Simulation summary

1. α-GaN, manganese-lithium pair (Mn$_{Ga}$–Li$_{i}$), charge +1, spin 2, about C1 symmetry, nucleus: Ga with 4 N at 1.89 to 2.01 Å and 1 Li at 2.33 Å, 3.4 Å from the atom with the most spin: r²SCAN on HSE06 geometries (remark: the isotropic part lacks core polarization; in a test radical the isotropic part was over 25% off the all-electron value) isotropic hf interaction constant a of ⁶⁹Ga 22.0 MHz, axial hyperfine coupling constant b of ⁶⁹Ga (with A∥ = a + 2b) 1.06 MHz